According to ωB97M-V//r²SCAN+rVV10, MeOH adsorbed on α-cristobalite SiO2(101) with 4.9 single silanols per nm² (adsorbed as the whole molecule, 0.61 per square nanometre) (remark: the same calculation in r2SCAN+rVV10 missed its lab check) has an adsorption energy (negative if bound) of -0.76 eV.